Formula, Case, Theory, Remark, "Infrared intensity (per cell, field normal to the surface) [km/mol]"
amorphous SiO2 with 4.1 OH per nm², "band of the twist of CH2 bonded to two C (mixed with the twist of CH2 bonded to C and Si; one mode per cell) at the reacting site before the step O-H* + O-Si(nPr)Cl2* → (O)2Si(nPr)Cl* + HCl (earlier: Si(nPr)Cl3 binds at O-H and loses Cl as HCl), 1.5 nm² cell", r2SCAN+rVV10, "not checked against measurements; one small patch, and a learned potential made the glass", 0.5